Crystal & Space group & Theory & Result \\
\hline
RhPt & I41/amd & r2SCAN & interband part of Im ε(ω) at a photon energy of 3 eV 12; interband part of Im ε(ω) at a photon energy of 5 eV 4.0 \\
Ba2InGa3Sn4 & P-4m2, tetragonal & r2SCAN & interband part of Im ε(ω) at a photon energy of 0.5 eV 48; interband part of Im ε(ω) at a photon energy of 0.75 eV 23; interband part of Im ε(ω) at a photon energy of 1 eV 20; interband part of Im ε(ω) at a photon energy of 1.25 eV 17; interband part of Im ε(ω) at a photon energy of 1.5 eV 21; interband part of Im ε(ω) at a photon energy of 2 eV 26 \\
MgPt7Ge2Bi2 & I4/mmm, tetragonal & r2SCAN & interband part of Im ε(ω) at a photon energy of 3 eV 12; interband part of Im ε(ω) at a photon energy of 5 eV 5.7 \\
CaYAgZn & P4mm, tetragonal & r2SCAN & interband part of Im ε(ω) at a photon energy of 0.5 eV 108; interband part of Im ε(ω) at a photon energy of 0.75 eV 47; interband part of Im ε(ω) at a photon energy of 1 eV 35; interband part of Im ε(ω) at a photon energy of 1.25 eV 21; interband part of Im ε(ω) at a photon energy of 1.5 eV 11; interband part of Im ε(ω) at a photon energy of 2 eV 6.9 \\
Mg2RhAl6 & P-3m1, trigonal & r2SCAN & interband part of Im ε(ω) at a photon energy of 3 eV 18; interband part of Im ε(ω) at a photon energy of 5 eV 4.9 \\
La3BiPO & P21/m, monoclinic & r2SCAN+rVV10 & interband part of Im ε(ω) at a photon energy of 3 eV 7.5; interband part of Im ε(ω) at a photon energy of 5 eV 6.5 \\
ZrTa3Co2 & Fmm2 & r2SCAN & interband part of Im ε(ω) at a photon energy of 0.5 eV 126; interband part of Im ε(ω) at a photon energy of 0.75 eV 72; interband part of Im ε(ω) at a photon energy of 1 eV 49; interband part of Im ε(ω) at a photon energy of 1.25 eV 42; interband part of Im ε(ω) at a photon energy of 1.5 eV 39; interband part of Im ε(ω) at a photon energy of 2 eV 27 \\
La2IrPd3Ge4 & P4mm, tetragonal & r2SCAN & interband part of Im ε(ω) at a photon energy of 3 eV 8.4; interband part of Im ε(ω) at a photon energy of 5 eV 8.2 \\
Sc3PdS & Cmcm, orthorhombic & r2SCAN & interband part of Im ε(ω) at a photon energy of 0.5 eV 48; interband part of Im ε(ω) at a photon energy of 0.75 eV 39; interband part of Im ε(ω) at a photon energy of 1 eV 36; interband part of Im ε(ω) at a photon energy of 1.25 eV 27; interband part of Im ε(ω) at a photon energy of 1.5 eV 19; interband part of Im ε(ω) at a photon energy of 2 eV 9.9 \\
SrRh2 & Fd-3m & r2SCAN & interband part of Im ε(ω) at a photon energy of 0.5 eV 66; interband part of Im ε(ω) at a photon energy of 0.75 eV 55; interband part of Im ε(ω) at a photon energy of 1 eV 48; interband part of Im ε(ω) at a photon energy of 1.25 eV 42; interband part of Im ε(ω) at a photon energy of 1.5 eV 40; interband part of Im ε(ω) at a photon energy of 2 eV 18 \\
RhBiSb & P21/c, monoclinic & r2SCAN & interband part of Im ε(ω) at a photon energy of 0.5 eV 23; interband part of Im ε(ω) at a photon energy of 0.75 eV 34; interband part of Im ε(ω) at a photon energy of 1 eV 31; interband part of Im ε(ω) at a photon energy of 1.25 eV 26; interband part of Im ε(ω) at a photon energy of 1.5 eV 24; interband part of Im ε(ω) at a photon energy of 2 eV 26 \\
Pd2Bi2Te & Cmc21, orthorhombic & r2SCAN & interband part of Im ε(ω) at a photon energy of 3 eV 13; interband part of Im ε(ω) at a photon energy of 5 eV 6.5 \\
BaNbAs & P4/nmm, tetragonal & r2SCAN+rVV10 & interband part of Im ε(ω) at a photon energy of 0.5 eV 36; interband part of Im ε(ω) at a photon energy of 0.75 eV 14; interband part of Im ε(ω) at a photon energy of 1 eV 11; interband part of Im ε(ω) at a photon energy of 1.25 eV 9.3; interband part of Im ε(ω) at a photon energy of 1.5 eV 8.4; interband part of Im ε(ω) at a photon energy of 2 eV 9.2 \\
NbFeRuPt & Pmmm, orthorhombic & r2SCAN & interband part of Im ε(ω) at a photon energy of 0.5 eV 28; interband part of Im ε(ω) at a photon energy of 0.75 eV 28; interband part of Im ε(ω) at a photon energy of 1 eV 31; interband part of Im ε(ω) at a photon energy of 1.25 eV 33; interband part of Im ε(ω) at a photon energy of 1.5 eV 38; interband part of Im ε(ω) at a photon energy of 2 eV 41 \\
Y5Rh2Sb & I4/mcm, tetragonal & r2SCAN & interband part of Im ε(ω) at a photon energy of 0.5 eV 52; interband part of Im ε(ω) at a photon energy of 0.75 eV 45; interband part of Im ε(ω) at a photon energy of 1 eV 32; interband part of Im ε(ω) at a photon energy of 1.25 eV 25; interband part of Im ε(ω) at a photon energy of 1.5 eV 19; interband part of Im ε(ω) at a photon energy of 2 eV 16 \\
Sr2GaSnAs & P21/m & r2SCAN+rVV10 & interband part of Im ε(ω) at a photon energy of 3 eV 9.3; interband part of Im ε(ω) at a photon energy of 5 eV 7.0 \\
FeB-type HfSi & Pnma & r2SCAN & interband part of Im ε(ω) at a photon energy of 0.5 eV 61; interband part of Im ε(ω) at a photon energy of 0.75 eV 50; interband part of Im ε(ω) at a photon energy of 1 eV 39; interband part of Im ε(ω) at a photon energy of 1.25 eV 32; interband part of Im ε(ω) at a photon energy of 1.5 eV 26; interband part of Im ε(ω) at a photon energy of 2 eV 19 \\
Mn2Ir6B & Fm-3m, cubic & r2SCAN & interband part of Im ε(ω) at a photon energy of 3 eV 20; interband part of Im ε(ω) at a photon energy of 5 eV 7.4 \\
Sr2MgZn4Sn3 & P-4m2 & r2SCAN & interband part of Im ε(ω) at a photon energy of 0.5 eV 19; interband part of Im ε(ω) at a photon energy of 0.75 eV 16; interband part of Im ε(ω) at a photon energy of 1 eV 20; interband part of Im ε(ω) at a photon energy of 1.25 eV 20; interband part of Im ε(ω) at a photon energy of 1.5 eV 21; interband part of Im ε(ω) at a photon energy of 2 eV 26 \\
Sc3Ni2Ga & P4/mmm, tetragonal & r2SCAN & interband part of Im ε(ω) at a photon energy of 3 eV 13; interband part of Im ε(ω) at a photon energy of 5 eV 9.7 \\
TaRh2Cu & P4/mmm, tetragonal & r2SCAN & interband part of Im ε(ω) at a photon energy of 3 eV 34; interband part of Im ε(ω) at a photon energy of 5 eV 10 \\
Zr3Pd4Zn2 & C2/m, monoclinic & r2SCAN & interband part of Im ε(ω) at a photon energy of 0.5 eV 82; interband part of Im ε(ω) at a photon energy of 0.75 eV 51; interband part of Im ε(ω) at a photon energy of 1 eV 38; interband part of Im ε(ω) at a photon energy of 1.25 eV 29; interband part of Im ε(ω) at a photon energy of 1.5 eV 21; interband part of Im ε(ω) at a photon energy of 2 eV 15 \\
Ba2AuZn2 & C2/m & r2SCAN & interband part of Im ε(ω) at a photon energy of 3 eV 4.9; interband part of Im ε(ω) at a photon energy of 5 eV 4.1 \\
Y6Ru5Au & Immm, orthorhombic & r2SCAN & interband part of Im ε(ω) at a photon energy of 3 eV 10; interband part of Im ε(ω) at a photon energy of 5 eV 8.4 \\